Compound & Case & Theory & d(Al–F) for the bond formed by the reaction [Å] & Al–F Mayer BO (bond made in the reaction) \\
\hline
pre-reactive complex for gas-phase ligand exchange between InHF$_{2}$ and AlH$_{3}$ to form InH$_{2}$F and AlH$_{2}$F & singlet state & ωB97X-D3(BJ) & 4.06 & 0.00 \\